DFT results

Task: estimate the RPBE//rev-vdW-DF2 result for SiH3Cl(ads) → SiH2Cl(ads) + H(ads) on C54 TiSi2(111) (Si termination, N(CH3)2 precoverage 3.7 nm⁻²) (supercell area of 1.36 nm²) (remark: the layer rearranges into a higher form than its reference, and a lower one may exist; no saddle, as the path falls straight to the products).
Answer: energy at the proposed path's maximum minus that of the non-interacting adsorbed products 0.65 eV

Q: What does RPBE//rev-vdW-DF2 give for the surface reaction SiCl4_ad → SiCl3_ad + Cl_ad on Si-terminated Mo3Si(110) in the presence of 14.8 coadsorbed F per nm² (supercell area of 1.35 nm²) (remark: the surface itself rearranges; the layer rearranges into a higher form than its reference, and a lower one may exist; the layer has a lower arrangement that the search missed; the barrier may be too high, as the path starts above the reactants' lowest state; may include a further rebuilding of the surface; no saddle was found on the path)?
A: The energy at the proposed path's maximum minus that of the non-interacting adsorbed products is 1.83 eV.

Q: What does r2SCAN+rVV10//rev-vdW-DF2 give for SiH2I2* → SiHI2* + H* on the Si-terminated TaSi2(10-12) surface with 3.9 N(CH3)2/nm² preadsorbed (supercell area of 1.53 nm²) (remark: the same calculation in rev-vdW-DF2 missed its lab check on clean surfaces' barriers; the surface itself rearranges; the layer rearranges into a higher form than its reference, and a lower one may exist; the barrier may be far too high, as the top wasn't joined to the reactant; no saddle, as the path falls straight to the products)?
A: The energy at the proposed path's maximum minus that of the non-interacting adsorbed products is 0.67 eV.

Q: What does r2SCAN+rVV10//rev-vdW-DF2 give for the surface reaction SiH2I2_ad → SiH2I_ad + I_ad on Si-terminated NbSi2(10-12) in the presence of 16.9 coadsorbed Nb per nm² (supercell area of 1.53 nm²) (remark: the same calculation in rev-vdW-DF2 missed its lab check on clean surfaces' barriers; the surface itself rearranges; the layer rearranges into a lower form than its reference; an adsorbed state may be short-lived; the layer has a lower arrangement that the search missed; the layer is metastable; no saddle, as the path falls straight to the products; a reactant or product has no intact minimum; further bonds break past the saddle)?
A: The energy at the proposed path's maximum minus that of the non-interacting adsorbed products is 4.00 eV.

Q: What does RPBE//rev-vdW-DF2 give for the decomposition of O3* into O2* and O* over Rh(211) with MeCp preadsorbed at 1.7 × 10¹⁴ cm⁻² (supercell area of 1.78 nm²) (remark: the layer rearranges into a lower form than its reference; it may split as it lands; the layer has a lower arrangement that the search missed; no saddle was found on the path)?
A: The energy at the proposed path's maximum minus that of the non-interacting adsorbed products is 2.79 eV.

Q: What does optB88-vdW//rev-vdW-DF2 give for O2* dissociation to 2 O* on acac/Ir(211) at 1.6 acac/nm² (1.82 nm² cell, acac: acetylacetonate) (remark: the same calculation in rev-vdW-DF2 missed its lab check on clean surfaces' barriers; the layer has a lower arrangement that the search missed; the search may have missed a lower arrangement of the layer; no saddle was found on the path)?
A: The energy at the proposed path's maximum minus that of the non-interacting adsorbed products is 2.66 eV and the E_max(proposed path) − E(gas-phase reactant) is -2.52 eV.